DFT results

At the DFT-r2SCAN level, Pb at the Al position (Pb_Al) (site 3 of 3) in GaAl3B2N6 in Cm (1 in 9) shows a total spin moment per cell of 1 μB and a maximum atom-resolved spin moment of 0.222 μB.